With rev-vdW-DF2, we obtain for CHOH(ads) on Cl-precovered Rh(211) with an Cl areal density of 5.6 × 10^14 cm⁻² (1.07 nm² cell) a minimum bond length from adsorbed-species carbon to surface rhodium of 2.02 Å, a r(C–H) within the adsorbate of 1.10 Å, a r(C–O) within the adsorbate of 1.34 Å and a r(O–H) within the adsorbate of 0.99 Å.